First-principles data

Q: What does r²SCAN give for ZnPd6Sb (P4/mmm)?
A: The reflectance (450 nm) is 62 %, the reflectance (550 nm) is 60 %, the reflectance (633 nm) is 65 % and the reflectance (650 nm) is 65 %.

Task: estimate the r²SCAN+U result for Ta2MnCa2O8 (C2/c).
Answer: mean electron effective mass 5.70 m_e